DFT results

Calculations on C$_{18}$H$_{10}$Cl$_{2}$O$_{2}$Se$_{2}$ [P$\bar{1}$] with r2SCAN0 yield a computed E$_{g}$ (direct) of 2.686 eV.

With r2SCAN+D3(BJ), we obtain for Na$_{2}$H$_{16}$SO$_{12}$ [P$\bar{1}$] ((001)-plane biaxial strain: +1.5%) a computed E$_{g}$ (direct) of 5.874 eV.

With r²SCAN, we obtain for C$_{4}$H$_{10}$Cl$_{2}$N$_{6}$O$_{4}$Zn [P2$_{1}$/c] (at 2 GPa) (remark: doubtful: two programs disagree under PBEsol) a relative volume change of -8.515 %.

With vdW-DF-cx, we obtain for Sb$_{4}$GaN$_{4}$As [I$\bar{4}$m2] (lattice fixed to that of In$_{4}$GaN$_{4}$As) a computed band gap of 0.00 eV.

With r²SCAN, we obtain for MgSc3Pt2 [P4/mmm] (on the lattice of MgSc3Ni2) a DOS near E$_{F}$ (about ±0.2 eV) of 0.729 states/eV per atom.

Calculations on Ti2NiAs [P21/m] with MACE-MPA-0 (machine-learned potential) yield a bulk modulus B of 136 GPa.

Calculations on PbTh [Pm$\bar{3}$m] with r2SCAN+SOC yield a formation energy per atom of -0.36 eV atom⁻¹.

Calculations on Cd$_{4}$HgSe$_{2}$Te$_{3}$ [R3m] with Stillinger-Weber (force field) yield a volume per atom of 31.3 Å3/atom.